First-principles data

[PET-OMat-S (machine-learned potential)] Hg3Cd3SeTe5 [#156]: mean atomic volume = 35.6 Å^3/atom